DFT results

With harmonic phonons (r2SCAN, with PBEsol+U's Born charges), we obtain for SnVO4 [Cmmm] (element: V) a root-mean-square displacement of V along one axis at 0 K by r2SCAN of 0.0385 Å and a root-mean-square displacement of V along one axis at 298 K by r2SCAN of 0.065 Å.